Calculated properties

LDA predicts that a 2D slab of Sc2Se3 (scandium sesquiselenide) (P-3m1, trigonal) (layer number N = 1) has an EA of 5.0 eV.
rev-vdW-DF2 predicts that the (11-20) face of CsIBr2 (cesium dibromoiodate(I)) (R-3m, rhombohedral) (thickness t = 16.1 Å) has an EA of 4.2 eV.
r²SCAN gives the (11-20) face of ordered Hg0.5Zn0.5Se0.5Te0.5 (P3m1, trigonal) (thickness t = 10.7 Å) an EA of 4.3 eV.
HSE predicts that the (11-20) face of Bi1 K1 Te2 (R-3m, rhombohedral) (thickness t = 4.5 Å) has an EA of 2.6 eV.
LDA predicts that a 2D slab of Cl1 Sb1 Se1 (C2/m, monoclinic) (4L) has an EA of 5.2 eV.
HSE predicts that a (001) film of CaMgF4 (about 8 Å thick (on the ordered crystal's own axes), with Cl for the outermost F) has an EA of 1.8 eV.
rVV10 gives a 2D slab of ordered In0.75Ga0.25Se0.75S0.25 (Pmc21, orthorhombic) (2L) an EA of 5.0 eV.
HSE predicts that the (100) surface of Rb2PdSSe (Imm2) (7.4 Å film) has an EA of 1.9 eV.
GGA-PBEsol gives the (010) surface of CuZnGaSe3 (Cm) (5.9 Å film) an EA of 4.3 eV.
HISS gives the (110) face of S2 Sn1 Sr1 (P21/m, monoclinic) (thickness t = 8.8 Å) an EA of 2.5 eV.
EV93 gives the (110) face of As2 B1 Cs3 (C2/c, monoclinic) (thickness t = 6.7 Å) an EA of 1.6 eV.
optB88-vdW predicts that the (111) face of vacancy-ordered double perovskite cesium hexachlorotellurate(IV) (thickness t = 12.0 Å) has an EA of 3.6 eV.
GGA-PBEsol gives the (100) face of Ce1 Se3 Yb1 (Cmcm, orthorhombic) (thickness t = 6.0 Å) an EA of 4.7 eV.
GGA-PBEsol gives the (010) face of Ge2 Si3 Sn1 (Cm, monoclinic) (4.0 Å film with H-terminated surfaces) an EA of 3.1 eV.
r²SCAN predicts that a sheet of GeS (remark: doubtful) has an EA of 3.9 eV.
r²SCAN predicts that a (100)-oriented slab of MgSnN2 (magnesium tin nitride) (~9 Å thick ({10-10} of the parent hexagonal lattice)) has an EA of 4.4 eV.